At the r2SCAN+rVV10//rev-vdW-DF2 level, the loss of one O atom from adsorbed MoO2Cl2 to the Mo(110) surface, leaving MoOCl2* and O*, at a chlorine precoverage of 8.0 atoms per nm² (1.12 nm² cell) (remark: the same calculation in rev-vdW-DF2 missed its lab check on clean surfaces' barriers; the layer rearranges into a higher form than its reference, and a lower one may exist; the saddle has no imaginary mode on a rigid slab) shows an ETS − EIS, with the adsorbed reactant as initial state of 0.93 eV.
At the RPBE//rev-vdW-DF2 level, the reaction Sc(Cp)* → Sc* + (Cp)* on Sc/Si-terminated ScSi(010) (axes c < a < b) (remark: the program warned about an electronic state; DFT didn't follow the whole path) shows an ETS − EIS, with the adsorbed reactant as initial state of 1.36 eV.
At the r2SCAN+rVV10//rev-vdW-DF2 level, Al(CH3)ClF_ads → Al(CH3)Cl_ads + F_ads on aluminum-terminated Al3Ta(110) (remark: the same calculation in rev-vdW-DF2 missed its lab check; the top lies below the separated reactants or products) shows an ETS − EIS, with the adsorbed reactant as initial state of 0.69 eV and a transition-state level on the energy profile, with the gas-phase reactant as zero of -1.57 eV.
At the optB88-vdW//rev-vdW-DF2 level, the reaction SiOCH(CH3)2* → CH3CH(CH3)O* + Si* on Si-terminated C49-TiSi2(021) (axes a < c < b) (remark: the same calculation in rev-vdW-DF2 missed its lab check) shows an ETS − EIS, with the adsorbed reactant as initial state of 0.91 eV.
According to r2SCAN+rVV10//rev-vdW-DF2, decomposition of adsorbed CH3N(C)CH to adsorbed CH3NC and adsorbed CH on the Rh(111) surface (remark: the same calculation in rev-vdW-DF2 missed its lab check; the slab's lower magnetic state isn't used) has an ETS − EIS, with the adsorbed reactant as initial state of 0.51 eV.
At the r2SCAN+rVV10//rev-vdW-DF2 level, the reaction Al(iPr-amd)I* → AlI* + iPr-amd* on Al-terminated θ-CuAl2(001) (iPr-amd: N,N'-diisopropylacetamidinate) (remark: the same calculation in rev-vdW-DF2 missed its lab check) shows an ETS − EIS, with the adsorbed reactant as initial state of 0.51 eV.
According to RPBE//rev-vdW-DF2, decomposition of adsorbed CHCNC to adsorbed CHC and adsorbed CN on the Ru(10-15) surface has an ETS − EIS, with the adsorbed reactant as initial state of 0.43 eV.
At the optB88-vdW//rev-vdW-DF2 level, *NH3 → *NH2 + *H on the Al/Co-terminated CoAl(110) facet (remark: the same calculation in rev-vdW-DF2 missed its lab check) shows an ETS − EIS, with the adsorbed reactant as initial state of 0.94 eV and a transition-state level on the energy profile, with the gas-phase reactant as zero of 0.03 eV.
According to r2SCAN+rVV10//rev-vdW-DF2, CHCHCHCCHO(a) → CHCHCHCCO(a) + H(a) on the Cu(111) facet (remark: the same calculation in rev-vdW-DF2 missed its lab check) has an ETS − EIS, with the adsorbed reactant as initial state of 0.97 eV.
At the r2SCAN+rVV10//rev-vdW-DF2 level, SiCl2N(CH3)2(a) → SiClN(CH3)2(a) + Cl(a) on the Si-terminated (112) face of the tetragonal polymorph of MoSi2 (remark: the same calculation in rev-vdW-DF2 missed its lab check) shows an ETS − EIS, with the adsorbed reactant as initial state of 0.27 eV.
According to rev-vdW-DF2, the reaction Al(CH3)3* → Al(CH3)2* + CH3* on Al/Ni-terminated NiAl(110) precovered with 2.4 acac per nm² (1.64 nm² cell, acac: acetylacetonate) (remark: this method missed its lab check on clean surfaces' barriers) has an ETS − EIS, with the adsorbed reactant as initial state of 0.23 eV and a transition-state level on the energy profile, with the gas-phase reactant as zero of -0.33 eV.
According to rev-vdW-DF2, the reaction Ni(dmap)2* → Ni(dmap)* + dmap* on Si-terminated NiSi2(111) (dmap: 1-dimethylamino-2-propoxide) (remark: this method missed its lab check) has an ETS − EIS, with the adsorbed reactant as initial state of 0.68 eV and a transition-state level on the energy profile, with the gas-phase reactant as zero of -0.82 eV.
At the rev-vdW-DF2 level, the reaction CH3N(CH3)CH2CH2NCH3* → CH3N(CH3)CH2CHNCH3* + H* on Ni/Si-terminated NiSi(111) (remark: this method missed its lab check) shows an ETS − EIS, with the adsorbed reactant as initial state of 1.18 eV.
At the r2SCAN+rVV10//rev-vdW-DF2 level, the reaction Co(CH3CH(CH2)NC(CH3)NCH(CH3)CH3)* → Co* + CH3CH(CH2)NC(CH3)NCH(CH3)CH3* on Co/Si-terminated CoSi(100) (remark: the same calculation in rev-vdW-DF2 missed its lab check; the energy of spin polarization is rev-vdW-DF2's; DFT didn't follow the whole path; the slab's lower magnetic state isn't used) shows an ETS − EIS, with the adsorbed reactant as initial state of 1.12 eV.
At the r2SCAN+rVV10//rev-vdW-DF2 level, the reaction Ir(EtCp)(cod)* → Ir(cod)* + (EtCp)* on Ir(111) precovered with 0.6 (EtCp) per nm² (1.61 nm² cell, cod: 1,5-cyclooctadiene) (remark: the same calculation in rev-vdW-DF2 missed its lab check on clean surfaces' barriers; a lower path, on which other bonds change too, may exist; the saddle is mainly another motion than the bond's breaking) shows an ETS − EIS, with the adsorbed reactant as initial state of 1.21 eV.
At the rev-vdW-DF2 level, the reaction Ir(Me-amd)(CO)2* → Ir(Me-amd)(CO)* + CO* on Si-terminated IrSi(011) (axes b < a < c) (Me-amd: N,N'-dimethylacetamidinate) (remark: this method missed its lab check) shows an ETS − EIS, with the adsorbed reactant as initial state of 0.63 eV and a transition-state level on the energy profile, with the gas-phase reactant as zero of -2.93 eV.
According to RPBE//rev-vdW-DF2, the reaction Ir(EtCp)(cod)* → Ir(EtCp)* + cod* on Al/Ir-terminated IrAl(110) (cod: 1,5-cyclooctadiene) (remark: the path may rise further; only an estimate, as no saddle converged; the reactant is unbound in this method, so this means little) has an ETS − EIS, with the adsorbed reactant as initial state of 1.78 eV.
At the rev-vdW-DF2 level, CH2NH_ads → CH2N_ads + H_ads on aluminum-terminated Al3Ti(110) (remark: this method missed its lab check) shows an ETS − EIS, with the adsorbed reactant as initial state of 0.75 eV and a transition-state level on the energy profile, with the gas-phase reactant as zero of -0.83 eV.
At the RPBE//rev-vdW-DF2 level, the reaction CH3N* → CH2N* + H* on Si-terminated MnP-type RhSi(011) (axes b < a < c) shows an ETS − EIS, with the adsorbed reactant as initial state of 0.47 eV.
At the r2SCAN+rVV10//rev-vdW-DF2 level, CHNH* dissociation to HCN* + H* over the Ru/Si-terminated CsCl-type RuSi(110) slab (remark: the same calculation in rev-vdW-DF2 missed its lab check) shows an ETS − EIS, with the adsorbed reactant as initial state of 1.41 eV.
At the rev-vdW-DF2 level, the reaction CHNH2* → NH2* + CH* on N-terminated ε-TaN(10-11) (remark: this method missed its lab check) shows an ETS − EIS, with the adsorbed reactant as initial state of 0.41 eV.
At the rev-vdW-DF2 level, the reaction CH2CCH* → CH2C* + CH* on Co(0001) (remark: this method missed its lab check) shows an ETS − EIS, with the adsorbed reactant as initial state of 1.04 eV.